Simulation summary

a near-interfacial silicon vacancy in a SiO2/Si0.75Ge0.25 heterostructure ((110) orientation, Si0.75Ge0.25 strained in plane to match silicon) (at a depth of 0.8 Å in the Si0.75Ge0.25 from interface 1, with 1 O + 3 Si as nearest neighbors) was studied in HSE06 (remark: one site in one model; one charge is only metastable; includes a wider rearrangement of the stack; not converged with the cell's size; this method missed its lab check), where its transition level above valence band of Si0.75Ge0.25 (+2/+1) equals -0.36 eV, its transition level below conduction band of Si0.75Ge0.25 (+2/+1) equals 1.26 eV, its transition level above valence band of amorphous SiO2 (+2/+1) equals 3.45 eV and its transition level below conduction band of amorphous SiO2 (+2/+1) equals 4.02 eV.
Within HISS, S on Si's site near the interface of pseudomorphic Si0.75Ge0.25 on Si(001) (d_int = 3.3 Å (in Si0.75Ge0.25, from interface #1)) (remark: one site in one model; the same calculation in HSE06 missed its lab check) is found to have a transition level above valence band of Si0.75Ge0.25 (+2/+1) of 0.35 eV and a transition level above valence band of Si0.75Ge0.25 (+1/0) of 1.03 eV.